## WSTe, neutral W-on-Te antisite in a sheet, 48-atom cell
DFT (r2SCAN) results
remark: doubtful
CBM depth below vacuum: 4.96 eV

## KLi2LuSb2 (P-3m1), (11-20) surface plane, 4.6 Å film
DFT (r2SCAN) results
CBM depth below vacuum: 2.43 eV

## Cs2SnZn2Te4 (C2/m), (010) surface plane, 4.5 Å film
hybrid DFT (HSE06) results
CBM depth below vacuum: 2.59 eV

## Zn5S2SeTe2 (R3m), (11-20) surface, 6.0 Å film
DFT (LDA) results
CBM depth below vacuum: 3.74 eV

## Mg2Zn3S5 (Imm2), (100) surface plane, 3.9 Å film
DFT-PBEsol results
CBM depth below vacuum: 3.24 eV

## ThTlTe2Br (P21/m), (010) surface plane, 4.4 Å film
DFT-PBEsol results
CBM depth below vacuum: 3.54 eV

## In4GaPSb4 (Cm), (010) surface plane, 6.7 Å film
DFT-PBEsol results
CBM depth below vacuum: 4.53 eV

## PbS2 (Pnnm), (010) surface plane, 10.5 Å film
DFT (r2SCAN) results
CBM depth below vacuum: 3.43 eV

## CdNiF4 (Cmmm), (100) surface, 10.4 Å film
N12-SX results
CBM depth below vacuum: 4.89 eV

## full-Heusler Ba2AuSb, (110) surface plane, 8.6 Å film
DFT-PBEsol results
CBM depth below vacuum: 2.79 eV

## CaZnSn (F-43m), (110) surface plane, 7.0 Å film
DFT (r2SCAN) results
CBM depth below vacuum: 3.72 eV

## SrYCuSe3 (P21/m), (010) surface, 8.1 Å film
WC results
CBM depth below vacuum: 3.18 eV

## MgGeO3, (110)-oriented film, about 8 Å thick
DFT (LDA) results
CBM depth below vacuum: 4.62 eV

## KBiTe2 (R-3m), (11-20) surface plane, 9.0 Å film
TM results
CBM depth below vacuum: 3.04 eV

## trigonal BiF3, (0001) surface plane, 10.7 Å film
r2SCAN+SOC results
CBM depth below vacuum: 4.23 eV

## Ba2MgF6 (P-3m1), (10-10) surface plane, 19.9 Å film
hybrid DFT (HSE06) results
CBM depth below vacuum: 0.53 eV

## Mg3S2Se (Immm), (100) surface, 5.6 Å film
MS-PBEl results
CBM depth below vacuum: 3.62 eV

## BaIrO5 (P-1), (010) surface plane, 11.6 Å film
hybrid DFT (HSE06) results
remark: doubtful
CBM depth below vacuum: 5.21 eV

## TaNO (C2/m), (001) surface, 12.8 Å film
DFT (r2SCAN) results
CBM depth below vacuum: 4.22 eV

## Mg2Al2Se3Te2 (P-3m1), sheet, 2 layers
r2SCAN+D3(BJ) results
CBM depth below vacuum: 3.06 eV

## BaIrGeO6 (P312), (11-20) surface plane, 5.1 Å film
hybrid DFT (HSE06) results
remark: not the ground state
CBM depth below vacuum: 4.87 eV

## CdO (P63/m), (10-10) surface, 4.9 Å film
hybrid DFT (HSE06) results
CBM depth below vacuum: 4.26 eV

## SrTiO3 (P21/m), (010) surface plane, 7.7 Å film
WC results
CBM depth below vacuum: 1.07 eV
experiment: SrTiO3 (Pm-3m): electron affinity = 3.9 eV

## MgHgSe2 (Pna21), (100) surface plane, 3.7 Å film
TM results
CBM depth below vacuum: 3.70 eV

## Hf2PtSe4Te2, neutral Pt-on-Se antisite (site 3 of 4) in a sheet, 27-atom cell
DFT (r2SCAN) results
CBM depth below vacuum: 4.89 eV

## Hf4TiSSe9 (Cm), nanosheet, 1 layer
r2SCAN+D3(BJ) results
CBM depth below vacuum: 5.37 eV

## Sr2ZrO4 (Pbam), (010) surface plane, 10.2 Å film
r2SCAN+rVV10 results
CBM depth below vacuum: 1.15 eV

## Ca2MgO3 (Immm), (001) surface plane, 19.5 Å film
hybrid DFT (HSE06) results
CBM depth below vacuum: 0.98 eV

## Cd4ZnS5 (Imm2), (010) surface plane, 10.2 Å film
hybrid DFT (HSE06) results
CBM depth below vacuum: 3.86 eV

## Hg2ZnSTe2 (P3m1), (11-20) surface plane, 8.7 Å film
HSEsol results
CBM depth below vacuum: 4.15 eV

## Ga2AlNP2 (I-4m2), (100) surface plane, 5.5 Å film
DFT-PBEsol results
CBM depth below vacuum: 4.86 eV

## La2PdNiSb2 (P-6m2), (11-20) surface, 9.0 Å film
vdW-DF2 results
CBM depth below vacuum: 3.87 eV